DFT results

crystal	symmetry	theory	result
LuCo2Ge2	Fmmm	PBEsol+DMFT	largest screened d-shell local moment in the paramagnetic phase 0.168 μB; instantaneous d-shell moment (maximum over sites) 1.401 μB; quasiparticle mass renormalization 1.315
WCo2Cu	I4/mmm	r2SCAN+rVV10	enthalpy of formation 0.17 eV/atom